## rhombohedral NaMgP [No. 166]
r2SCAN results
calculated band gap: 2.06 eV